Calculated properties

Task: estimate the r²SCAN0 result for Ca₈F₄₈NiPt₇ [#148].
Answer: ρ 4.73 g/cm³ and decomposition energy (negative if stable) 2 meV per atom

Q: What does hybrid DFT (HSE06) give for AsNaSr [#189]?
A: The calculated VBM–CBM gap is 1.57 eV.

Task: estimate the rev-vdW-DF2 result for 1T-MoS₂(101̄1) (remark: perhaps lowered by a distortion).
Answer: surface energy σ 0.40 J m-2

Task: estimate the r²SCAN+rVV10 result for HfSe₄Sn₂(0001) [#166].
Answer: VBM depth below vacuum 5.96 eV

Q: What does DFT (r2SCAN) give for Ac₃Rh₂ [#167]?
A: The magnetic moment is 0.00 μB per atom.

Q: What does the study of adsorption in HSE06 (starting from r²SCAN's structures) give for Ba₃Mn₂O₉Ru(112̄0) [#166] (slab: large)?
A: The OH adsorption energy (HSE06) is -0.457 eV.

Task: estimate the DD-r²SCANH with spin-orbit coupling result for HfMgO₃ [#161].
Answer: calculated VBM–CBM gap 8.16 eV

Q: What does DFT (r2SCAN) give for Nb2BeSi [P21/m]?
A: The magnetic moment is 0.00 μB per atom.

Task: estimate the DFT (r2SCAN) result for ScSbS3 [Pnma].
Answer: bulk modulus 30 GPa

Q: What does G0W0 with the Bethe-Salpeter equation (from r²SCAN) give for Cd₃Mg₈PbS₁₂ [#1]?
A: The lowest direct exciton energy (G0W0+BSE) is 3.13 eV and the calculated exciton binding energy included in the optical gap is 0.48 eV.

Q: What does DFT (r2SCAN) give for Ac6NpO12 [R-3]?
A: The average volume per atom is 18.2 Å³/atom.

Task: estimate the r²SCAN+rVV10 result for OsScW [#63].
Answer: E_f -0.26 eV/atom

Task: estimate the r²SCAN+rVV10 result for GaLaOSe₂(100) [#29] (remark: about 1.1 eV more on a face of like energy).
Answer: IE (semilocal DFT) 4.89 eV and depth of the conduction band minimum below the vacuum level in semilocal DFT 2.96 eV

Q: What does r²SCAN+rVV10 give for AgCd2GaSe4 [Cm]?
A: The average volume per atom is 26.4 Å³/atom.

Task: estimate the r²SCAN+rVV10 result for monoclinic O₄PbSe(021).
Answer: surface energy σ 0.46 J m-2

Task: estimate the r²SCAN+rVV10 result for CsLuCdTe3 [Cmcm].
Answer: bulk modulus 23 GPa

Q: What does r²SCAN+rVV10 give for LaY7O12 [C2/c]?
A: The magnetic moment is 0.00 μB per atom.

Q: What does r²SCAN+U give for CrLi₃O₆V₂ [#12]?
A: The largest atom-resolved magnetic moment is 2.41 Bohr magnetons, the saturation magnetization is 0.00 T and the FM stabilisation energy against the most favourable competing order is -56 meV per magnetic atom.

Task: estimate the hybrid DFT (HSE06) result for CuHgInTe3 [I-42d].
Answer: calculated E_g (direct) 0.64 eV, calculated band gap including spin-orbit coupling 0.37 eV, ρ 6.56 g/cm³ and decomposition energy (negative if stable) 2 meV per atom

Q: What does DFT (r2SCAN) give for Ta5Nb4 [Fmmm]?
A: The G-modulus is 52 GPa and the modulus of elasticity is 143 GPa.

Q: What does DFT (r2SCAN) give for Mg6Cu16Si7-type Ge₇Ni₁₆Ta₆?
A: The E_f is -0.37 eV/atom.

Q: What does r²SCAN+rVV10 give for Au₃BiCa₄ [#139]?
A: The G-modulus is 26 GPa and the modulus of elasticity is 66 GPa.

Q: What does r²SCAN+DMFT at 600 K with U = 8.1 eV and a fixed double counting, paramagnetic give for CoO₃Sr [#12] (u: 8.1, double counting: fixed, kelvin: 600)?
A: The paramagnetic DMFT band gap is 0.0 eV, the max. long-lived local moment m_z (DMFT, PM phase) is 0.81 Bohr magnetons and the largest instantaneous local magnetic moment along one axis from DMFT is 1.53 Bohr magnetons.

Q: What does DFT (r2SCAN) give for Na₂S₂Zn [#72]?
A: The bulk modulus is 36 GPa.

Task: estimate the DFT (r2SCAN) result for ordered BeSiAs₀.₅P₁.₅ [#5].
Answer: average volume per atom 17.2 Å³/atom

Task: estimate the DFT (r2SCAN) result for Al₁₂MgO₂₄Se₂Sr₇(112̄0) [#160].
Answer: surface energy σ 1.23 J m-2

Task: estimate the DFT (r2SCAN) result for Au₃Zr(011) [#59].
Answer: work function φ 4.90 eV

Q: What does DFT (r2SCAN) give for an isolated Cu solute atom in WC-type BRu?
A: The Cu solution energy E_sol is 2.16 eV, the enthalpy of solution of Cu at saturation is 2.16 eV, the change in crystal volume on incorporating a single copper impurity is -0.5 Å3 and the excess of the dissolution enthalpy at saturation over its element-referenced value is 0.00 eV.

Q: What does r²SCAN+rVV10 give for anti-Ruddlesden–Popper As₂Ca₄O(001) [#139]?
A: The surface energy σ is 0.74 J m-2.

Q: What does r²SCAN+rVV10 give for perovskite BaS₃Zr(001)?
A: The surface energy σ is 0.76 J m-2.

Task: estimate the DFT (r2SCAN) result for Ba₇CdGa₃₂O₅₆ [#5].
Answer: magnetic moment 0.00 μB per atom

Task: estimate the r²SCAN+rVV10 result for Cl₂FHo [#15].
Answer: ρ 5.33 g/cm³ and decomposition energy (negative if stable) -5 meV per atom